monoclinic AlIrLi₂O₄ (space group P2/m, monoclinic)
functional: WC
calculated band gap: 1.40 eV

trigonal MoSi₅Sn₆ (space group P3m1, trigonal)
functional: HISS
calculated band gap: 0.00 eV

rhombohedral Al₂InN₄Sc (space group R3m, rhombohedral), under biaxial strain of +1.5% in the (0001) plane
functional: HSE06
calculated band gap: 2.77 eV

triclinic Ba₂SeSr₂Te₇Ti₂ (space group P1, triclinic), P = 6 GPa
functional: HSE06
calculated band gap: 0.92 eV